Calculated properties

| crystal | space group | system | functional | remark | result |
|---|---|---|---|---|---|
| Ir3Sn7 | Im-3m, no. 229 | - | r2SCAN, intrinsic part, bands filled at 300 K | - | collinear spin Hall conductivity from r2SCAN with spins parallel to the spin current 0 ħ/e S/cm; spin-Hall conductivity (SHC) at the r²SCAN level 59 ħ/e S/cm |
| CuNiMnO4 | P4_322, no. 95 | temperature: 300, grain: 20 | Boltzmann equation in PET-OMat, on a structure that the potential relaxed and DFT didn't | without scattering by spins | κ_L along b at 300 K (BTE, MLIP) 7.48 W/(m·K); κ_ph ∥ c (300 K, BTE, ML potential) 8.20 W/(m·K); κ_l,avg (grain size 20 nm, 300 K, MLIP-BTE) 3.04 W/(m·K) |
| NiMnP2O7 | C2 | - | r2SCAN+U | - | shear modulus G 58 GPa; elastic modulus 152 GPa |
| Ag3AsS4 | Pmn2_1, no. 31 | - | perturbation theory for the dielectric response (r2SCAN) | - | electronic dielectric constant used for the polaron calculation 7.56 |
| Pd13Ge2 | P-1 | (-211) surface | r2SCAN | - | work function Φ 4.96 eV |
| beta-MoB(150) surface | Cmcm, no. 63 | - | r2SCAN | - | work function Φ 4.64 eV |
| Ho2Cr2C3 | C2/m | - | r2SCAN | - | formation energy per atom -0.38 eV atom⁻¹ |
| CuTaO3 | C2/m, no. 12 | - | r2SCAN | - | crystallographic density D_x 7.07 g/cc; energy above the lowest-energy combination of other phases 42 meV/atom; cohesive energy E_c 6.35 eV atom⁻¹ |
| Sc2AsS | R-3m, no. 166 | - | r2SCAN | - | bulk modulus B 96 GPa |
| Zr4C3N | R-3m, no. 166 | - | r2SCAN | - | crystallographic density D_x 6.70 g/cc; energy above the lowest-energy combination of other phases 7 meV/atom; cohesive energy E_c 7.57 eV atom⁻¹; electronic density of states at the Fermi level N(E_F) 0.14 per eV per atom |
| BaDy2S4 | I4_1/amd, no. 141 | - | HSE06 | 4f levels left out | calculated band gap 3.05 eV |
| PrPd2Au4 | I4/mmm | - | r2SCAN | - | formation energy per atom -0.53 eV atom⁻¹ |